Simulation summary

* orthorhombic TaNb$_2$W$_2$Mo [Amm2], (0 1 0) face, 4.5-Å-thick slab: HSE06 (remark: doubtful: it includes the strain energy of another functional's geometry) specific surface energy 3.01 J m⁻²